Calculated properties

r2SCAN meta-GGA gives CsNaO [P4/nmm, tetragonal] a calculated lowest direct band-gap energy E_dir of 2.382 eV.